Calculations on a (111) slab of Zr$_2$CuGe$_4$ in Cmcm, #63 with DFT-r2SCAN yield an E$_{surf}$ of 1.54 J m⁻².
With DFT-r2SCAN, we obtain for the (01-12) surface of Ca3Mg2Ni13 in R-3m an E$_{surf}$ of 1.54 J m⁻².
Calculations on the (311) surface of Mn5Co3 in Cmmm with DFT-r2SCAN yield an E$_{surf}$ of 2.42 J m⁻².
Calculations on a (31$\bar{1}$) slab of ordered CdPbAs$_{1.5}$P$_{0.5}$ in C2, #5 with r²SCAN+rVV10 yield an E$_{surf}$ of 0.51 J m⁻².
With DFT-r2SCAN, we obtain for the (21-30) surface of GaSiO3 in P-31m an E$_{surf}$ of 0.93 J m⁻².
Calculations on the (101) surface of Ca5Al2 in Ibam with DFT-r2SCAN yield an E$_{surf}$ of 0.64 J m⁻².
Calculations on a (001) slab of kurnakovite (MgB$_3$O$_3$(OH)$_5$·5H$_2$O) with r²SCAN+rVV10 yield an E$_{surf}$ of 0.34 J m⁻².
With DFT-r2SCAN, we obtain for a (40$\bar{3}$) slab of Ag$_6$Al$_5$ in Cm, #8 an E$_{surf}$ of 0.91 J m⁻².
Calculations on the (20-21) surface of Ca4Mg3H14 in P-62m with DFT-r2SCAN yield an E$_{surf}$ of 0.70 J m⁻².
With DFT-r2SCAN, we obtain for the (212) surface of TiMnPt2 in P4/mmm an E$_{surf}$ of 1.96 J m⁻².
Calculations on a (100) slab of A15 Ti$_3$Ir with DFT-r2SCAN yield an E$_{surf}$ of 2.23 J m⁻².
Calculations on a (010) slab of Ca$_2$SnSe$_4$ in Cmmm, #65 with r²SCAN+rVV10 yield an E$_{surf}$ of 0.43 J m⁻².
With DFT-r2SCAN, we obtain for a (01$\bar{1}$5) slab of Cu$_9$S$_5$ in R$\bar{3}$m, #166 (remark: perhaps lowered by a distortion) an E$_{surf}$ of 0.19 J m⁻².
With DFT-r2SCAN, we obtain for a (110) slab of TlO(OH) in Pmn2$_1$, #31 an E$_{surf}$ of 0.71 J m⁻².
Calculations on the (0001) surface of La2RhSi3 in P6/mmm with DFT-r2SCAN yield an E$_{surf}$ of 1.55 J m⁻².
With DFT-r2SCAN, we obtain for a (013) slab of Ni$_2$Ge in Pnma, #62 (treated as non-magnetic) an E$_{surf}$ of 1.50 J m⁻².
Calculations on a (131) slab of MnFeB$_3$ in Cmcm, #63 with DFT-r2SCAN yield an E$_{surf}$ of 1.77 J m⁻².
With r²SCAN+rVV10, we obtain for a (110) slab of As$_4$S$_3$ in Pnma, #62 an E$_{surf}$ of 0.17 J m⁻².
Calculations on a (116) slab of chalcopyrite MgGeP$_2$ with DFT-r2SCAN (remark: may be polar) yield an E$_{surf}$ of 0.89 J m⁻².
With DFT-PBEsol, we obtain for the (012) surface of MnCoSi2 in P21 (no spin) an E$_{surf}$ of 2.58 J m⁻².
Calculations on the (001) surface of Mn2Fe5Al in I4/mmm with DFT-r2SCAN yield an E$_{surf}$ of 2.43 J m⁻².
With DFT-r2SCAN, we obtain for a (010) slab of Fe$_2$Ir in Cmcm, #63 an E$_{surf}$ of 2.18 J m⁻².
With DFT-r2SCAN, we obtain for a (001) slab of Ho$_2$O$_2$Se in I4/mmm, #139 (remark: may be polar) an E$_{surf}$ of 2.22 J m⁻².
With DFT-r2SCAN, we obtain for a (11$\bar{2}$1) slab of La$_2$PtSi$_3$ in P6/mmm, #191 an E$_{surf}$ of 1.29 J m⁻².